Computed values

Calculations on the (0001) surface of InS (space group R3m) (ending in S over In, from the bulk band edges) with hybrid DFT (HSE06) yield an IP of 6.3 eV.
Calculations on the (02$\bar{2}$1) Sr$_{3}$EuRhO$_{6}$ surface (space group R$\bar{3}$c) (terminated by O (out of SrEuO$_{2}$) over O, Sr$_{2}$Rh, O, O and SrEuO$_{2}$) with DFT (r2SCAN) yield a work function φ of 3.3 eV.
With DFT (r2SCAN), we obtain for the (100) L12 hafnium trialuminide surface (space group Pm$\bar{3}$m) (terminated by HfAl over 2 Al) a work function φ of 4.1 eV.
Calculations on Si on the B site in SrB$_{2}$O$_{4}$ (strontium metaborate) (space group Pbcn) with DD-RSH-CAM yield a (-1/+1) CTL above the VBM of 6.51 eV and a (-1/+1) CTL below the CBM of 2.87 eV.